Computed values

## Si, Cr-Al pair (Cr_i–Al_Si), charge +1, spin 2, about Cs symmetry, nucleus: Si with 4 Si at 2.33 to 2.36 Å, 4.88 Å from the atom with the most spin
HSE06 results
remark: the isotropic part lacks core polarization
smallest-magnitude principal value of the ²⁹Si hyperfine tensor: -5.48 MHz
²⁹Si principal hyperfine coupling constant (intermediate in magnitude): -5.51 MHz
²⁹Si HF tensor principal value A_ii (largest in magnitude): -7.38 MHz